{"compound": "NbCuAl", "space_group": "I4mm", "system": "(100) surface, 7.2 Å film", "method": "DFT (r2SCAN)", "N(E) within ~0.2 eV of E_F [states/eV per atom]": 0.655}